| Compound | Space group | Method | Result |
|---|---|---|---|
| WBiCsO6 | Pnma | DFT-r2SCAN | magnetic moment per atom 0.00 μ_B/atom |
| Mn4AlB4 | Immm | DFT-r2SCAN | mean atomic volume 9.1 Å^3/atom |
| rubidium lead trichloride | Pnma | r2SCAN+rVV10 | K_0 22 GPa |
| Al2Ca3As4 | Pnnm | r2SCAN+rVV10 | formation energy -1.15 eV atom⁻¹ |
| TaNi2Ir | I4/mmm | DFT-r2SCAN | magnetic moment per atom 0.00 μ_B/atom |
| Ga7P7H3Cl3(001) surface | C2/m | band alignment in G0W0 (on r2SCAN's bands) | IP (G0W0) 8.17 eV; G0W0 electron affinity of the most stable surface 5.29 eV |
| LiCu3HfS4 | P-43m | DFT-r2SCAN | mean atomic volume 19.3 Å^3/atom |
| CdLu2Se4(201) surface | Pnma | r2SCAN+rVV10 | surface energy γ 0.77 J/m2 |